First-principles data

According to r²SCAN+rVV10, one Ta atom on defect-free freestanding single-layer 1T-PtS2 (as adsorbed) has a Bader charge on the Ta atom of 2.08 e, a minimum Ta–S distance of 2.31 angstrom and a minimum Ta–Pt distance of 2.51 angstrom.
According to rev-vdW-DF2, the band of the O-H stretch of OH bonded to two Al (the higher in wavenumber of 2 such; 3 modes per cell) at the reacting site before the step O-H* + SiMe3(NMe2) → O-SiMe3* + HNMe2 on hydroxylated α-Al2O3(0001), with 15.3 bridging OH per nm² (1.4 nm² cell) (remark: not checked against measurements) has an absolute IR intensity A per cell (E-field perpendicular to the surface) of 30 km/mol.
According to ωB97M-V//ωB97X-D3(BJ), the dissociation of gaseous WOBr⁺ into WO and Br⁺ (remark: not checked against measurements; a ground state's spin is unsure) has a dissociation energy D_0 of 6.99 eV.
According to r²SCAN ΔSCF, an O atom (bonded to 2 Al at 1.74 to 1.79 Å and 1 Ta at 2.09 Å; 1.9 Å into the amorphous Al2O3 from the electrode's outer plane) in a stack of TaN(001)/a-Al2O3/TaN(001) (+4.8 O/nm²) (remark: atoms' shifts narrowly missed their lab check; one small model of the interface; the stack has a lower, rebuilt form; the shift's zero is unsure by a few tenths of an eV) has an EB − ⟨EB⟩ for O 1s (average taken in amorphous Al2O3, 3–5.5 Å from the metal) of -0.42 eV.
According to RPBE//rev-vdW-DF2, the reaction Mo(N(CH3)2)4(g) + Si2H6(g) → MoSi2(s) + 4 CH3NCH2(g) + 5 H2(g) (remark: this method missed its lab check, putting depositions too far uphill) has a reaction energy without zero-point or thermal corrections of 0.82 eV, a ΔG_rxn (200 °C, each gas at 1 bar) of -4.30 eV, a ΔG_rxn (300 °C, each gas at 1 bar) of -5.21 eV and a ΔG_rxn (400 °C, each gas at 1 bar) of -6.12 eV.
At the PBEsol on HSE06 geometries level, sulfur on the oxygen site in quartz (silica) (P3221, #154) (charge +1, spin 1/2, about C1 symmetry, nucleus: S with 2 Si at 2.17 to 2.18 Å, part of the defect and with the most spin) shows a ³³S nuclear quadrupole coupling constant of -26.3 MHz and a N↑ − N↓ in the atom's Voronoi cell of 0.713 electrons.
According to r²SCAN+rVV10, the etch step CF4(g) → CF3 (on 1 Cu) + F (on 3 Cu) (CF4 breaking its C-F bond) on clean Cu(111) slab (0.88 nm² slab cell) (remark: not checked against measurements) has an activation barrier relative to the adsorbed state of 1.86 eV, an energy of the TS referenced to the separated reactants of 1.66 eV, a backward reaction barrier of 1.82 eV and an effective activation energy Ea,eff (largest uphill climb from any state to a later one) of 1.86 eV.
At the HSE06 on r²SCAN geometries level, an In atom (bonded to 6 O; 3.83 Å from the defect) at interstitial H (charge -1; as H on metal; nearest metals In at 1.9 Å, In at 1.9 Å, Ga at 2.8 Å, Ga at 2.9 Å and In at 3.2 Å) in amorphous InGaZnO_x (In/Ga/Zn molar ratio 4/2/3) (remark: such values missed their lab check, which had only other elements; a learned potential made the glass; usually not the lowest form at this charge) shows an indium-115 quadrupolar coupling C_Q of -106 MHz.
At the HSE06 on r²SCAN geometries level, a Zn atom (bonded to 4 O; 3.34 Å from the defect) at interstitial H (charge +1; as a hydroxyl; nearest metals Zn at 2.4 Å, In at 2.5 Å, In at 2.8 Å, Ga at 2.9 Å and Zn at 2.9 Å) in amorphous In-Ga-Zn oxide (In:Ga:Zn = 1:3:2) (remark: such values missed their lab check; a learned potential made the glass) shows a C_Q(⁶⁷Zn) of 17.0 MHz.
At the HSE06 hybrid DFT level, cerium on the boron site in hexagonal boron nitride (remark: less sure for a partly filled d or f shell; the host's gap may be too narrow; not checked against measurements) shows a (1+/0) CTL above the VBM of 2.19 eV, a (1+/0) CTL below the CBM of 3.32 eV, a (0/1-) CTL above the VBM of 4.92 eV and a (0/1-) CTL below the CBM of 0.59 eV.
According to PBE0-D3(BJ)/SMD//B3LYP-D4, Hf–O bond cleavage in Hf(OH)3-OHf(OH)3 (HfO2 cluster model) by acetic acid in aqueous solution (3 added explicit waters, c(etchant) = 1 mol/L, via initial addition of the new group to the metal) (remark: this method missed its lab check; the change with temperature is unreliable; the metal has fewer neighbors than in many solids, so may react far more easily than its film; the metal may hold too few waters; ωB97M-V's barriers on metals are below measured ones; forms with a further bridge, which can be much lower, were left out) has a log10 k (Eyring, per bond, k in s⁻¹, 80 °C, 1 M etchant) of 5.5.
According to r²SCAN + defect scattering theory, tungsten on the aluminum site in Al3Ti (titanium trialuminide) (I4/mmm, #139) (Al(4d) site in the D0_22 phase) (remark: not checked against measurements) has a direction-averaged residual resistivity per atomic percent in the dilute limit of 44.3 μΩ cm per at.%, an a-axis residual resistivity per atomic percent in the dilute limit of 43.0 μΩ cm per at.% and an out-of-plane (c-axis) residual resistivity per at.%, dilute limit of 46.9 μΩ cm per at.%.
At the PBEsol (partly with r²SCAN force constants) + T-matrix and Boltzmann transport level, hafnium on the silicon site in zinc-blende GeSi (F-43m, #216) (ordered model, charge q = 0, n_def = 1×10²⁰ cm⁻³) (remark: the same calculation in r2SCAN missed its lab check; from a small supercell, whose images affect the defect strongly; the real, disordered material conducts heat much less well) shows a phonon thermal conductivity kph at room temperature for a Casimir length of 20 nm of 6.45 W m⁻¹ K⁻¹, a phonon thermal conductivity kph at room temperature for a Casimir length of 100 nm of 11.4 W m⁻¹ K⁻¹ and a phonon thermal conductivity kph at room temperature for a Casimir length of 1000 nm of 16.5 W m⁻¹ K⁻¹.
According to LDA on r²SCAN+rVV10 geometries, a slab model of the orthorhombic Pca21 Hf0.5Zr0.5O2 (010) surface (free-standing, 6 cation layers) (+1.5% in-plane biaxial strain, no adsorbates, polar axis along [001], Hf and Zr on alternating planes) (remark: not checked against measurements) has an energy of the corresponding bulk at the same strain with respect to unstrained monoclinic (P21/c) bulk of 84.2 meV per cation.
According to B2GP-PLYP-D3(BJ)//ωB97X-D3(BJ), gaseous RuMeF2 (name: difluoro(methyl)ruthenium) (remark: not checked against measurements; a ground state's spin is unsure) has an adiabatic ionization energy of 9.64 eV.
According to HSE06 hybrid DFT, H_i point defect near the interface of a-HfO2 on a-InGaZnO4 (depth of 1.0 Å in amorphous InGaZnO4 from interface 2, 1 O neighbor(s) in charge state +1, 1 Hf and 1 In neighbor(s) in charge state -1) (remark: one site in one model; one charge is only metastable; includes a wider rearrangement of the stack; this method missed its lab check) has a defect level (+1/-1) above EV of a-InGaZnO4 of 3.97 eV, an E_CBM(a-InGaZnO4) − ε(+1/-1) of -1.35 eV, a defect level (+1/-1) above EV of a-HfO2 of 3.44 eV and an E_CBM(a-HfO2) − ε(+1/-1) of 2.12 eV.